Computed values

formula; symmetry; case; functional; remark; result
porous OSG (SiCOH) network of composition Si27C18O45H54 with three Si atoms for every two methyl groups; -; one He atom, static geometry at the minimum-energy site of one simulation cell, centre 2.74 Å from the closest atom of the guest-free glass, closest contact He···H = 2.78 Å; r2SCAN+rVV10; the glass is a bond-switching model; harmonic wavenumber ν̃ of the highest-frequency guest mode in a rigid glass matrix 90 1/cm
ruthenium (Ru); -; nearest-neighbor v_Ru–Si_Ru pair, most stable configuration on the diffusion path; RPBE; "a rival form or path lies close; the same calculation in PBEsol missed its lab check"; V_rel -5.0 Å3
β-Si3N4; P63/m; vacancy of Si, net spin 1 μB at charge -1 and 0 μB at charge -2; HSE06; such energies were too low in their lab check; "classical (Franck-Condon) emission energy for radiative electron capture at charge -1 3.07 eV; optical ionization energy (vertical) for electron detrapping from charge -2 4.83 eV; vertical photoluminescence energy for hole capture at charge -2 0.93 eV; vertical photoionization energy for hole emission from charge state -1 2.70 eV"
SiI4 on the Ni/Si-terminated (111) surface of NiSi; -; -; rev-vdW-DF2; "this method missed its lab check on binding energies; some starts fell apart, so it may be short-lived"; "Gibbs adsorption energy within the harmonic approximation at 200 °C and 10 Pa 0.52 eV; Gibbs adsorption energy within the harmonic approximation at 300 °C and 10 Pa 0.78 eV; Gibbs adsorption energy within the harmonic approximation at 400 °C and 10 Pa 1.04 eV"